SiH₄_ads + F_ads → SiH₃_ads + HF_ads on the Si termination of hexagonal MoSi₂(10-11)
functional: optB88-vdW//rev-vdW-DF2
remark: the same calculation in rev-vdW-DF2 missed its lab check
E_TS − E_IS, with the reactants adsorbed separately as the initial state: 1.82 eV

non-crystalline Al₂O₃ confined between the (001) faces of two TiN electrodes, Al atom (bonded to 6 O at 1.87 to 2.19 Å; 3.9 Å into the amorphous Al2O3 from the electrode's outer plane) in a stack
functional: PBEsol ΔSCF on r2SCAN geometries
remark: atoms' shifts narrowly missed their lab check; one small model of the interface; the stack has a lower, rebuilt form; the oxide's binding energies are probably too high
Al 2p CEBE (zero at E_F, scale calibrated to one measured line): 75.92 eV

gaseous Si(OSiMe3)4
functional: PBE0-D3(BJ)
electric dipole moment: 0.47 D
E(HOMO): -7.85 eV
calculated ΔE_HOMO-LUMO: 7.48 eV
E_ZPVE: 1221.9 kJ/mol
entropy at 298 K and standard pressure: 924 J/(mol K)
wavenumber of the strongest IR-active mode in the harmonic approximation: 1065 1/cm

C2H4 adsorbed on Si-terminated NiSi2(111)
functional: optB88-vdW//rev-vdW-DF2
remark: the same calculation in rev-vdW-DF2 missed its lab check
binding energy to the surface (negative if bound): -1.15 eV
reaction energy of formation from gaseous CH₄ and gaseous H₂: 1.17 eV

Al(N(CH₃)₂)_ads → Al_ads + N(CH₃)₂_ads on RuAl(100) (Al termination)
functional: optB88-vdW//rev-vdW-DF2
remark: this method puts whole depositions too far uphill
ΔE_rxn (species adsorbed separately): 0.41 eV

isolated slab with 6 metal-atom layers built from bulk P21/c HfO₂ in the (010) orientation, 1 O replaced by NH on each surface per 26 Å² cell
functional: r2SCAN on r2SCAN+rVV10 geometries
remark: not checked against measurements
surface energy γ (mean of both faces, relative to the crystal and free NH3 and H2O at 0 K): 2.2 J/m²
excess energy over the bulk monoclinic (P21/c) polymorph and free NH₃ and H₂O molecules at 0 K: 614.0 meV per cation
energy of reaction of the bare film with NH₃ to release H₂O, per O replaced by NH (exothermic if negative): 1.113 eV

4H-SiC, phosphorus incorporated on the silicon sublattice neighboring the nitrogen interstitial (P_Si–Nᵢ), 4H polytype, charge 0, on the Si site with 4 C at 1.89 to 1.90 Å, atom: N with 1 C at 1.42 Å, 1 P at 1.57 Å and 1 Si at 1.98 Å, part of the defect
functional: r2SCAN ΔSCF
remark: such values missed their lab check
N 1s BE shift referenced to the nitrogen-on-carbon defect with charge +1: -1.87 eV
N 1s initial-state CLS vs. N_C (q = +1): -2.08 eV
final-state screening term in ΔE_B(N 1s) relative to N_C(q = +1): 0.21 eV

amorphous Al2O3 with 7.2 OH per nm², O atom (bonded to C and Hf, and to Al of the surface; O-C 1.42 Å, O-Hf 2.33 Å, O-surface Al 1.85 Å) of intact adsorbed Hf(OMe)4, coverage 0.90 per nm²
functional: HSE06 ΔSCF on r2SCAN+rVV10 geometries
remark: its lab check passed, but had no case like this; one small patch, and a learned potential made the glass; the surface is metastable, as it has a lower form; partly dissociated, with a bond stretched by over 18%; a bond of the surface opens
binding energy E_b of the oxygen 1s level with respect to the vacuum level of the surface without adsorbates (calibrated to one measured line): 536.58 eV
O 1s binding energy shift relative to the substrate peak: 0.59 eV

dried amorphous SiO2, with strained, exposed Si and 1.4 free OH per nm², reaction PCl3 → PCl2* + Cl* (opening one of the surface's Si-O bonds), 1.45 nm² cell
functional: r2SCAN+rVV10
remark: one patch of a glass that a learned potential made; the slab has a lower form
atoms-in-molecules (AIM) charge of the reacting O atom at the transition state: -1.52 e
atoms-in-molecules (AIM) charge of the reacting Si atom at the transition state: 3.22 e
atoms-in-molecules (AIM) charge of the reacting P atom at the transition state: 1.62 e
atoms-in-molecules (AIM) charge of the reacting Cl atom at the transition state: -0.55 e

amorphous In-Ga-Zn oxide (In:Ga:Zn = 1:3:6), Ga atom (bonded to 4 O; to 5 O without the defect; 2.27 Å from the defect) at an O vacancy (charge +2; the missing O was bonded to 2 In, 1 Ga and 1 Zn; nearest metals In at 2.0 Å, Zn at 2.2 Å, Ga at 2.3 Å, In at 2.7 Å and Zn at 3.3 Å)
functional: HSE06 on r2SCAN geometries
remark: such values missed their lab check; a learned potential made the glass; includes a lasting rearrangement of the glass
⁷¹Ga NMR quadrupolar coupling parameter C_Q: 25.0 MHz

amorphous InGaZnO₄ generated with a cooling rate of 3 K/ps, Ga atom (bonded to 4 O; 2.85 Å from the defect) at an O vacancy holding two H (charge 0; as two H on metals; the missing O was bonded to 2 In and 1 Zn; nearest metals In at 2.0 Å, In at 2.1 Å, Zn at 2.2 Å, Ga at 2.9 Å and Zn at 3.3 Å)
functional: HSE06 on r2SCAN geometries
remark: such values missed their lab check; a learned potential made the glass
⁷¹Ga NMR quadrupolar coupling parameter C_Q: 24.1 MHz

amorphous mixed oxide of indium, gallium and zinc in the atomic proportions 1:1:2, O atom (neighbours Ga at 1.84 Å (which has 4 O), Ga at 1.88 Å (3 O), Zn at 1.99 Å (4 O); 2.9 Å from the defect) at an O vacancy (charge +1; the missing O was bonded to 2 Ga and 1 Zn; nearest metals Ga at 1.7 Å, Ga at 2.2 Å, Ga at 3.1 Å, Zn at 3.3 Å and Zn at 3.4 Å)
functional: DFT-r2SCAN
remark: not checked against measurements; a learned potential made the glass; this form is never the stable one in HSE06
A_iso(¹⁷O): -102 MHz
¹⁷O HFC tensor principal value of least magnitude: -90.0 MHz
intermediate-magnitude principal component of the oxygen-17 hyperfine interaction: -91.0 MHz
largest-magnitude ¹⁷O A-tensor principal component: -125 MHz

the gas-phase dissociative ionization e⁻ + Ta(tBu)F4 → Ta(tBu)F3⁺ (rearranged) + F + 2 e⁻
functional: PBE0-D3(BJ)//ωB97X-D3(BJ)
remark: not checked against measurements
0 K thermochemical threshold energy: 12.38 eV

Pt₅CdP (P4/mmm, no. 123), r2SCAN-optimized geometry
functional: r2SCAN + Boltzmann transport with a constant mean free path
remark: not checked against measurements
transverse ordinary magnetoresistance Δρ/ρ_0 (three-axis mean, B × mean free path = 100 T·nm): 1.5 %
transverse ordinary magnetoresistance Δρ/ρ_0 (three-axis mean, B × mean free path = 1000 T·nm): 34 %
orbital magnetoresistance with field parallel to current (average of three axes, B times mean free path = 100 T nm): 0.47 %
orbital magnetoresistance with field parallel to current (average of three axes, B times mean free path = 1000 T nm): 13 %

Ti(C₂H₄)(CH₃)Cl₂ adsorbed on Al-terminated γ-TiAl(110)
functional: RPBE//rev-vdW-DF2
remark: the same calculation in rev-vdW-DF2 missed its lab check
formation energy referenced to solid Ti and gas-phase CH₄, HCl and H₂: -0.21 eV

bare molybdenum(110), reaction Mo(CO)6 → Mo(CO)5* + CO* at a full inhibitor layer of trimethylamine (bound by NMe3 → C3H8N* + ½ H2; 3.3 per nm²), in-plane cell area 1.54 nm², pressure of the gas 10 Pa
functional: transition-state theory on rev-vdW-DF2//r2SCAN+rVV10
remark: not checked against measurements; from a constrained structure, not a true saddle; the rate leaves out the wait in a deeper state, so may be far too fast; the top may be a constrained point on the way into the layer; with estimated vibrations
k_B T² d ln k/dT for the reaction from the adsorbed state at 250 °C: 0.30 eV
log10 of the rate constant from the adsorbed state in s⁻¹ at 250 °C: 7.9
log10 of the back-reaction rate constant in s⁻¹ at 250 °C: -5.6
log10 of the reactive uptake coefficient at 250 °C: -5.3

clean (110) surface of tungsten, surface W atom (bonded to 10 W, and to 2 C and Ru of the adsorbate; level with the adsorbate-free surface's top heavy atom) beside reacted tricarbonyl(2,3-dimethylbutadiene)ruthenium (split into C8H10O2Ru (on W) and CO (on W)), areal coverage of 0.88 per square nanometer
functional: r2SCAN ΔSCF on r2SCAN+rVV10 geometries
remark: its lab check passed, but had no case like this; other products may be lower
tungsten 4f7/2 electron binding energy below the Fermi level after calibration against a single experimental peak: 31.21 eV
W 4f7/2 binding energy shift relative to the substrate peak: -0.18 eV
initial-state contribution to the W 4f7/2 core-level shift relative to the substrate peak: -0.13 eV
relaxation contribution to the W 4f7/2 chemical shift with respect to the substrate peak: -0.05 eV

Pt2Ga3 (P-3m1), r2SCAN structure
functional: r2SCAN + SOC + Boltzmann transport with a constant mean free path
remark: the same calculation in r2SCAN missed its lab check
apparent Hall density at T = 295 K based on the magnitude of the average R_H: 1.29 ×10²² cm⁻³
Hall mobility per nm of mean free path at 295 K: 2.96 cm² V⁻¹ s⁻¹

gas-phase reaction Y(OEt)3 → Y(OEt)2 + OEt
functional: a collision-limit estimate on ωB97M-V//PBE0-D3(BJ)
remark: not checked against measurements
log10 of an upper bound on the high-pressure rate constant in s⁻¹ at 200 °C: -32.3
log10 of an upper bound on the high-pressure rate constant in s⁻¹ at 300 °C: -23.4
log10 of an upper bound on the high-pressure rate constant in s⁻¹ at 400 °C: -17.1

SiF4 adsorbed on fluorinated monoclinic ZrO2(-111), with 18.0 F per nm², coverage 0.75 per nm², intact
functional: r2SCAN+rVV10
remark: the surface is metastable, as it has a lower form
shortest F-Zr bond length between adsorbate and surface: 2.64 angstrom
largest Δd(Si-F) on adsorption: 0.028 angstrom

one lithium atom on an unsupported 1H-phase MoS₂ monolayer with one sulfur vacancy on the upper side
functional: HSE06+rVV10 on r2SCAN+rVV10 geometries
remark: not checked against measurements; assumes that the spin changes freely
out-of-plane diffusion barrier across the sheet from the top side, from the landing site: 4.69 eV
bottom-to-top penetration barrier (E_b) from the as-landed adsorbed state: 4.62 eV

Nb (Im-3m), Si migration by the vacancy mechanism, path: the lowest for long-range travel, on Nb's site, paired with a vacancy of Nb
functional: RPBE
remark: an unconfirmed saddle; the same calculation in PBEsol missed its lab check
lowest eigenvalue of the saddle-point elastic dipole tensor relative to the orientation-averaged ground state (positive for lattice expansion): 2.2 eV
middle eigenvalue of ΔP = P_saddle − ⟨P_ground state⟩, with ⟨ ⟩ the average over orientations (positive for lattice expansion): 3.1 eV
ΔP_max, largest principal elastic dipole of the transition state after subtracting the orientation-averaged ground-state dipole (positive for dilatation of the crystal): 3.1 eV

wurtzite AlN, aluminum antisite on the nitrogen site (AlN), charge +1, spin 3/2, about C3v symmetry, nucleus: N with 4 Al at 1.85 to 1.90 Å, 3.46 Å from the atom with the most spin, mean of 3 alike
functional: DD-PBE0 on HSE06 geometries
¹⁴N isotropic hyperfine coupling constant: 3.30 MHz
¹⁴N anisotropic hyperfine constant b (A∥ = a + 2b): 0.68 MHz
quadrupolar coupling constant C_Q for nitrogen-14: 0.31 MHz
Voronoi spin population of the atom: 0.040 electrons

reaction (Cp)* → CHCHCHCHCH* on Ni/Si-terminated NiSi(010) (axes b < a < c)
functional: harmonic transition-state theory on rev-vdW-DF2
remark: this method missed its lab check on barriers; the surface itself rearranges; the barrier may be too low, as DFT didn't follow the whole path
log10 k_r (s⁻¹) for the reverse reaction at 300 °C: 5.7